Calculated properties

Compound & Symmetry & Case & expt. & Functional & Remark & Result \\
\hline
Cl3 Sn1 & R-3, no. 148 & - & - & a learned potential, on a structure that the potential relaxed and DFT didn't & - & volume of the MLFF-optimized structure without DFT optimization 26.19 Å³ per atom; MLIP formation energy (MLIP-relaxed structure, no DFT relaxation) -1.109 eV/atom; energy relative to competing phases from a machine-learning potential, on a geometry optimized with the potential but not with DFT 41 meV atom⁻¹ \\
δ-TiH$_{2}$ & Fm-3m, no. 225 & (111)-oriented surface & - & DFT-r2SCAN & - & electron work function 4.0 eV \\
ZnSi8S & R3m & - & - & DFT-r2SCAN & - & magnetic moment 0.0 μB/atom \\
B4 W1 Y1 & Pbam, no. 55 & gap: HSE06, wavelength: 285, thickness: 500 & - & an independent-particle absorption spectrum (r2SCAN, shifted to HSE06's gap) & - & computed absorption onset relative to the band gap 0.17 eV; n at 285 nm 2.73; birefringence Δn at 285 nm 0.159 \\
Ir1 Sb1 Te1 & P2$_{1}$3, no. 198 & - & - & DFT-HSE06 & - & computed min. direct gap 1.61 eV; computed energy gap including spin-orbit interaction 1.22 eV \\
Mg1 P3 Te1 & P2$_{1}$, no. 4 & - & - & DFT-HSE06 & - & computed energy gap 0.9 eV \\
B2 Ba1 C16 & Cmmm, no. 65 & - & - & r2SCAN, at 300 K with vibrations & - & phonon-corrected volume V at 300 K from the r2SCAN meta-GGA 13.92 Å³ per atom \\
Fe1 Pt1 Sb6 & Pn-3, no. 201 & (100)-oriented surface, without spin polarization & - & DFT-r2SCAN & - & E$_{surf}$ 0.9 J m-2 \\
As1 Cd2 Ga1 S2 & P3m1, no. 156 & - & - & DFT-HSE06 & - & computed min. direct gap 1.49 eV; computed energy gap including spin-orbit interaction 1.39 eV \\
O5 Ta2 & Pmmn, no. 59 & - & O5 Ta2 (phase not stated): density = 8.2 g/cm³ (printed as specific gravity), cohesive energy = 7.16 eV per atom (atomization enthalpy at 298 K, from measured heats, thermochemical cycle) & DFT-r2SCAN & - & mass per unit volume 7.59 g/cm3; energy relative to competing phases 13 meV atom⁻¹; cohesive energy 7.34 eV/atom \\
N3 Ta2 Ti1 & P6$_{3}$/mmc, no. 194 & - & - & DFT-r2SCAN & - & magnetic moment 0.0 μB/atom \\
K14 S30 Sc5 Tl1 Y10 & C2/m, no. 12 & gap: HSE06, wavelength: 193, period: 100, width: 28, height: 150 & - & Meep, on r2SCAN with the gap of HSE06 & - & wire-grid extinction ratio (ER) at λ = 193 nm 42.2 dB; wire-grid transmittance T at λ = 193 nm 33 % \\
Al1 Be1 O6 Sc1 Ti1 & Pna2$_{1}$, no. 33 & - & - & DFT-r2SCAN & - & bulk modulus B 210 GPa \\
Ti2Ta2AlC3 & P63/mmc & - & - & DFT-r2SCAN & - & enthalpy of formation -0.8 eV/atom \\
Ru2TiSn & I4/mmm & - & - & r2SCAN+rVV10 & - & volume 15 Å³ per atom \\
elpasolite Cs$_{2}$NaErF$_{6}$ & - & (100)-oriented surface & - & DFT-r2SCAN & 4f levels left out & valence band maximum below the vacuum level 7.0 eV \\